Calculated properties

With MS1, we obtain for Cs₃Ga₃Sb₂AsH₃ [R3] an E_mix (ref. CsGaSbH and CsGaAsH, both P3m1) of 0.549 meV/atom.